Task: estimate the r2SCAN+SOC result for TiPd7Cu4 (P-3m1, No. 164) (remark: doubtful: it includes the strain energy of another functional's geometry).
Answer: energy of formation -0.2 eV/atom

Task: estimate the MACE-MPA-0 (machine-learned potential) result for Mg3PtPd2 (P4/mmm, No. 123) (remark: doubtful: it relaxed to a cell whose proportions differ from the given one's by over 8%).
Answer: energy of formation -0.8 eV/atom

Q: What does PBEsol give for Sc3Zr (P63/mmc, No. 194)?
A: The energy of formation is 0.0 eV/atom.

Task: estimate the optB88-vdW result for La3In2Ga2 (C2/m, No. 12) (remark: doubtful: it includes the strain energy of another functional's geometry).
Answer: energy of formation -0.6 eV/atom

Q: What does PBEsol give for NbVO4 (Pmc21, No. 26)?
A: The energy of formation is -2.5 eV/atom.

Task: estimate the OFR2 result for Sc3AsTe (P21/m, No. 11) (remark: doubtful: it includes the strain energy of another functional's geometry).
Answer: energy of formation -1.1 eV/atom

Task: estimate the SevenNet-0 (machine-learned potential) result for Ta2Te2Se (C2/m, No. 12) (remark: doubtful: it includes the strain energy of another functional's geometry).
Answer: energy of formation -0.5 eV/atom

Task: estimate the HSE06 result for Ge3Sn2Pb3 (Fmm2, No. 42) (remark: doubtful: it includes the strain energy of another functional's geometry).
Answer: energy of formation 0.2 eV/atom